DFT results

Ru2Pt (#71) | HSE06 | calculated band gap: 0.00 eV
CsNa2Au3Bi2 (R-3m) | r²SCAN | energy of formation: -0.39 eV per atom